Sr₂OsGeO₆ (space group Fm3̄m, No. 225) | r2SCAN | density of states within about 0.2 eV of the Fermi level: 0.339 states/eV per atom | spin polarisation near the Fermi level: -98.13 % | largest spin moment on one atom: 1.419 μB
SrNbO₂Se (space group P4/mmm, No. 123), at 10 GPa | AM05 (remark: doubtful) | density of states within about 0.2 eV of the Fermi level: 0.278 states/eV per atom
Li3ZnSn (space group R3m), +3.6% uniaxial strain along [0001], other dimensions held | PBEsol | density of states within about 0.2 eV of the Fermi level: 0.217 states/eV per atom
Th₂Au (space group I4/mcm, No. 140) | LDA | density of states within about 0.2 eV of the Fermi level: 1.296 states/eV per atom
YNiPb₃ (space group Cmmm, No. 65) | PBE | density of states within about 0.2 eV of the Fermi level: 0.426 states/eV per atom
PtCu (space group Pm3̄m, No. 221) | LDA | density of states within about 0.2 eV of the Fermi level: 1.009 states/eV per atom | mean Fermi velocity: 3.206 10⁵ m/s | energy relative to the Amm2 structure: -231.0 meV/atom
Zr₂Nb₃N₅ (space group R3̄m, No. 166), on the lattice of Ru2Nb3N5 | LDA | density of states within about 0.2 eV of the Fermi level: 0.398 states/eV per atom
Fe6PtAu (space group P4/mmm) | optB88-vdW | density of states within about 0.2 eV of the Fermi level: 1.046 states/eV per atom | spin polarisation near the Fermi level: -52.29 % | largest spin moment on one atom: 2.580 μB
TaWC₂ (space group P4/mmm, No. 123), +1.5% biaxial strain in the (001) plane | RPBE | density of states within about 0.2 eV of the Fermi level: 0.407 states/eV per atom | mean Fermi velocity: 8.286 10⁵ m/s
Zr2TaNbSi4 (space group P2/m), +2% biaxial strain in the (100) plane | LDA (VWN) | density of states within about 0.2 eV of the Fermi level: 0.581 states/eV per atom
WGa₄ (space group Immm, No. 71) | LDA (VWN) | density of states within about 0.2 eV of the Fermi level: 0.332 states/eV per atom
NbMoS₂Se₂ (space group P6̄m2, No. 187) | r2SCAN+rVV10 | density of states within about 0.2 eV of the Fermi level: 0.523 states/eV per atom
RuCoSi₄ (space group R3̄m, No. 166) | LDA | density of states within about 0.2 eV of the Fermi level: 0.344 states/eV per atom
YPdCd (space group F-43m) | PBEsol (remark: doubtful) | density of states within about 0.2 eV of the Fermi level: 0.582 states/eV per atom
epsilon-Ti₂N, -1.6% biaxial strain in the (001) plane | PBE | density of states within about 0.2 eV of the Fermi level: 0.498 states/eV per atom | energy relative to the unstrained cell: 9.865 meV/atom | mean in-plane stress, positive in tension: -7.512 GPa
La₂CoTiO₆ (space group Fm3̄m, No. 225) | PBE (remark: not the ground state; doubtful) | density of states within about 0.2 eV of the Fermi level: 0.503 states/eV per atom | spin polarisation near the Fermi level: -82.41 %